Calculated properties

## NiIrTe₄ (space group P2/m)
r²SCAN+rVV10 results
heat of formation: -0.3 eV atom⁻¹

## Bi₈Te₉ (space group R3̄m)
r²SCAN+rVV10 results
bismuth 6s occupation number per atom: 1.9
DOS-weighted average of E − EF over occupied Bi 6s states: -11.28 eV
bismuth 6p occupation number per atom: 2.7
tellurium 5s occupation number per atom: 1.9
DOS-weighted average of E − EF over occupied Te 5s states: -11.41 eV
tellurium 5p occupation number per atom: 4.3